DFT results

Within r2SCAN+rVV10, isopropoxodimethylaluminium adsorbed on a full inhibitor layer of (dimethylamino)trimethylsilane (bound by SiMe3(NMe2) → SiC5H14N* + ½ H2; 2.0 per nm²) on clean W(110) surface (lateral cell area: 1.48 nm²) is found to have a shortest distance from the molecule's Al to an inhibitor's C of 2.78 Å, a Δz of the precursor's Al from the undisturbed layer's top heavy atom, positive above it of 1.8 Å and a net Bader charge of the adsorbed molecule of -0.01 e.